| formula | case | functional | remark | result |
|---|---|---|---|---|
| a-InGaZnO4 (cooling rate 3 K/ps) | O atom (bonded to 1 In and 2 Ga at 1.83 to 2.35 Å), no defects, quench #4 | DFT-r2SCAN | such values missed their lab check; a learned potential made the glass | C_Q(¹⁷O) 5.56 MHz; electric field gradient asymmetry parameter 0.20 |
| amorphous In-Ga-Zn oxide (In:Ga:Zn = 1:1:2) | O atom (bonded to 2 Ga and 1 Zn at 1.85 to 1.94 Å), defect-free, quenched sample 3 | r2SCAN with semicore states | such values missed their lab check; a learned potential made the glass | C_Q(¹⁷O) 4.51 MHz |
| non-crystalline In–Ga–Zn oxide with [In]:[Ga]:[Zn] = 10:1:1 | O atom (bonded to 3 In; 2.96 Å from the defect) at an O vacancy (charge +2; the missing O was bonded to 3 In; nearest metals In at 2.3 Å, In at 2.3 Å, In at 2.5 Å, In at 3.1 Å and In at 3.2 Å) | HSE06 on r2SCAN geometries | such values missed their lab check; a learned potential made the glass | C_Q(¹⁷O) 4.72 MHz |
| non-crystalline In–Ga–Zn oxide with [In]:[Ga]:[Zn] = 1:3:6 | O atom (bonded to 1 Ga and 3 Zn; 2.64 Å from the defect) at an O vacancy holding one H (charge +1; as H on metal; the missing O was bonded to 2 Ga and 2 Zn; nearest metals Ga at 1.9 Å, Zn at 2.1 Å, Zn at 2.5 Å, Ga at 3.0 Å and Zn at 3.1 Å) | DFT-r2SCAN | such values missed their lab check; a learned potential made the glass; the sign means little, as η is near 1 | C_Q(¹⁷O) -3.01 MHz; electric field gradient asymmetry parameter 0.94 |